DFT results

At the PET-OMat-S (machine-learned potential) level, the (11-20) surface plane of TaVCrC$_2$ (R3m, no. 160) (t$_{film}$ = 4.5 Å) shows a specific surface energy of 3.0 J m-2. At the r2SCAN level, the (100) surface plane of ordered In$_{0.2}$Ga$_{0.8}$P (I-4m2, no. 119) (t$_{film}$ = 7.8 Å) shows a calculated smallest direct gap of 1.837 eV.